DFT results

We ran r2SCAN molecular dynamics on one impact of a neutral 50 eV Ar atom on tetragonal α-cristobalite SiO2(101) with a surface OCH3 coverage of 4.9 per nm² (incident along the normal, on a line that passes 2.00 Å from H 1.9 Å above the top and 1.51 Å from H 0.6 Å above the top, slab at 0 K) (remark: one trajectory, not a mean) and found that its maximum recoil energy Er,max of C slab atoms is 0.50 eV and its maximum recoil energy Er,max of H slab atoms is 4.40 eV.